Simulation summary

overall reaction Ru(PF3)5(g) + 15 HCHO(g) → Ru(s) + 15 CO(g) + 5 PH3(g) + 15 HF(g) | optB88-vdW//rev-vdW-DF2 (remark: this method missed its lab check, putting depositions too far uphill) | electronic reaction energy: 15.54 eV | reaction free energy with each gas at 1 bar (200 °C): 0.61 eV | reaction free energy with each gas at 1 bar (300 °C): -2.17 eV | reaction free energy with each gas at 1 bar (400 °C): -4.94 eV
reaction Ir(Me-amd)(CO)2(g) + 1/4 O2(g) → Ir(s) + CH3NC(CH3)NCH2(g) + 2 CO(g) + 1/2 H2O(g), Me-amd: N,N'-dimethylacetamidinate | RPBE//rev-vdW-DF2 (remark: this method missed its lab check, putting depositions too far uphill) | electronic reaction energy: 1.35 eV | reaction free energy with each gas at 1 bar (200 °C): -0.35 eV | reaction free energy with each gas at 1 bar (300 °C): -0.66 eV | reaction free energy with each gas at 1 bar (400 °C): -0.98 eV
reaction MoO2Cl2(g) + 2 NH3(g) → Mo(s) + N2(g) + 2 HCl(g) + 2 H2O(g) | r²SCAN+rVV10//rev-vdW-DF2 (remark: this method missed its lab check, putting depositions too far uphill) | electronic reaction energy: 2.31 eV | reaction free energy with each gas at 1 bar (200 °C): 0.82 eV | reaction free energy with each gas at 1 bar (300 °C): 0.56 eV | reaction free energy with each gas at 1 bar (400 °C): 0.30 eV
the reaction Rh(EtCp)(cod)(g) + 39/2 H2(g) → Rh(s) + 15 CH4(g), cod: 1,5-cyclooctadiene | RPBE//rev-vdW-DF2 (remark: this method missed its lab check, putting depositions too far uphill) | electronic reaction energy: -17.35 eV | reaction free energy with each gas at 1 bar (200 °C): -12.62 eV | reaction free energy with each gas at 1 bar (300 °C): -12.20 eV | reaction free energy with each gas at 1 bar (400 °C): -11.72 eV